When monoclinic Sr2Ir (C2/m) is calculated with r²SCAN, the partial DOS of Sr 4d states at EF per eV and Sr atom is 0.34 and the partial DOS of Ir 5d states at EF per eV and Ir atom is 0.49.
When orthorhombic Hf3FeRh2GaAl2 (Imm2) is calculated with r²SCAN, the partial DOS of Hf 5d states at EF per eV and Hf atom is 0.41, the partial DOS of Fe 3d states at EF per eV and Fe atom is 0.74, the partial DOS of Rh 4d states at EF per eV and Rh atom is 0.31, the partial DOS of Ga 4s states at EF per eV and Ga atom is 0.024, the partial DOS of Ga 4p states at EF per eV and Ga atom is 0.20 and the partial DOS of Al 3p states at EF per eV and Al atom is 0.22.
When tetragonal CaLa2Sn9 (P4/mmm) is calculated with r²SCAN, the partial DOS of Ca 3d states at EF per eV and Ca atom is 0.26, the partial DOS of La 5d states at EF per eV and La atom is 0.46, the partial DOS of La 4f states at EF per eV and La atom is 0.23, the partial DOS of Sn 5s states at EF per eV and Sn atom is 0.081 and the partial DOS of Sn 5p states at EF per eV and Sn atom is 0.44.
We ran r²SCAN on monoclinic Hf3TiV8 (Cm) and found that its partial DOS of Hf 5d states at EF per eV and Hf atom is 1.39, its partial DOS of Ti 3d states at EF per eV and Ti atom is 1.37 and its partial DOS of V 3d states at EF per eV and V atom is 1.17.